Task: estimate the DFT-r2SCAN result for H interstitial defect in amorphous InGaZnO₄, cooling rate = 3 K/ps (168-atom sample no. 7) (remark: a learned potential made the glass; the activation energy is too high, to judge by measurements).
Answer: long-range migration barrier from the deepest site (charge +1) 1.12 eV